Simulation summary

| Compound | Space group | System | Method | Remark | Result |
|---|---|---|---|---|---|
| D023 Al3Zr | I4/mmm | D023 structure | r²SCAN | not checked against measurements | Zr s contribution to the projected density of states at the Fermi level 1 %; PDOS_Zr-p(E<sub>F</sub>)/ΣPDOS(E<sub>F</sub>) 1 %; Zr d-state weight in the summed PDOS at E<sub>F</sub> 58 %; Al s contribution to the projected density of states at the Fermi level 6 %; PDOS_Al-p(E<sub>F</sub>)/ΣPDOS(E<sub>F</sub>) 32 %; Al d-state weight in the summed PDOS at E<sub>F</sub> 3 % |
| YCo<sub>2</sub>B<sub>2</sub> | I4/mmm, #139 | - | r²SCAN | not checked against measurements | Y s contribution to the projected density of states at the Fermi level 1 %; PDOS_Y-p(E<sub>F</sub>)/ΣPDOS(E<sub>F</sub>) 1 %; Y d-state weight in the summed PDOS at E<sub>F</sub> 23 %; Co s contribution to the projected density of states at the Fermi level 1 %; PDOS_Co-p(E<sub>F</sub>)/ΣPDOS(E<sub>F</sub>) 2 %; Co d-state weight in the summed PDOS at E<sub>F</sub> 49 % |
| CaNi<sub>2</sub>Si | P6<sub>3</sub>/mmc, #194 | - | r²SCAN | not checked against measurements | Ca s contribution to the projected density of states at the Fermi level 5 %; PDOS_Ca-p(E<sub>F</sub>)/ΣPDOS(E<sub>F</sub>) 2 %; Ca d-state weight in the summed PDOS at E<sub>F</sub> 5 %; Ni s contribution to the projected density of states at the Fermi level 11 %; PDOS_Ni-p(E<sub>F</sub>)/ΣPDOS(E<sub>F</sub>) 6 %; Ni d-state weight in the summed PDOS at E<sub>F</sub> 48 % |
| ScNi<sub>2</sub>Si<sub>2</sub> | I4/mmm, #139 | - | r²SCAN | not checked against measurements | Sc s contribution to the projected density of states at the Fermi level 1 %; Sc d-state weight in the summed PDOS at E<sub>F</sub> 26 %; Si s contribution to the projected density of states at the Fermi level 2 %; PDOS_Si-p(E<sub>F</sub>)/ΣPDOS(E<sub>F</sub>) 20 %; Si d-state weight in the summed PDOS at E<sub>F</sub> 1 %; Ni s contribution to the projected density of states at the Fermi level 2 % |